Simulation summary

r2SCAN meta-GGA gives monoclinic Br4 Li2 Mg1 (Pc) a low-frequency dielectric constant of 4.5. r²SCAN+rVV10 gives monoclinic Ag1 Br1 Te4 Zn4 (Cm) a net magnetic moment μ of 0.00 μB/atom. DFT (PBEsol) gives hexagonal Se2 Ta1 Tl1 (P63/mmc) a volume per atom of 24.0 Å3/atom. r2SCAN meta-GGA predicts that triclinic Mo1 O12 Se3 Y2 (P-1) has a largest eigenvalue of κ_lat (r2SCAN, phonon BTE, T = 300 K) of 4.95 W m-1 K-1, a Λ at κ_cum/κL = 0.5 (r2SCAN phonon BTE, 300 K) of 38.5 nm, a κL (avg., isotopically pure, 300 K, r2SCAN-BTE) of 3.83 W m-1 K-1 and a four-phonon contribution to the total scattering rate of heat-carrying phonons at 300 K (BTE, r2SCAN) of 5 %.